First-principles data

Task: estimate the DFT-PBE result for MoW2O9 (space group P-3m1) (remark: doubtful: it includes the strain energy of another functional's geometry).
Answer: energy of mixing from WO3 and MoO3 in the Pm-3m structure 1.917 meV/atom